[scalar-relativistic Hartree-Fock] isolated system of one neutral lithium atom and one neutral lutetium atom, lowest state found, impact parameter b = 0, vs. E_cm (remark: not checked against measurements): distance of closest approach at 1000 eV = 0.3435 Å, distance of closest approach at 3000 eV = 0.2166 Å
[scalar-relativistic r²SCAN] isolated system of one neutral calcium atom and one neutral yttrium atom, lowest state found, impact parameter b = 0, vs. E_cm (remark: not checked against measurements): distance of closest approach at 1 eV = 2.280 Å, distance of closest approach at 3 eV = 2.007 Å, distance of closest approach at 10 eV = 1.684 Å, distance of closest approach at 30 eV = 1.394 Å, distance of closest approach at 100 eV = 1.076 Å, distance of closest approach at 300 eV = 0.816 Å
[scalar-relativistic MP2] isolated system of one neutral cesium atom and one neutral osmium atom, lowest state found, impact parameter b = 0, vs. E_cm (remark: not checked against measurements; lacks spin-orbit coupling, which matters here): distance of closest approach at 1 eV = 2.111 Å, distance of closest approach at 3 eV = 1.946 Å, distance of closest approach at 10 eV = 1.759 Å, distance of closest approach at 30 eV = 1.543 Å, distance of closest approach at 100 eV = 1.273 Å
[scalar-relativistic MP2] isolated system of one neutral lutetium atom and one neutral platinum atom, lowest state found, impact parameter b = 0, vs. E_cm (remark: not checked against measurements; lacks spin-orbit coupling, which matters here; far from CCSD(T), as second order isn't enough): distance of closest approach at 1 eV = 1.732 Å, distance of closest approach at 3 eV = 1.689 Å, distance of closest approach at 10 eV = 1.585 Å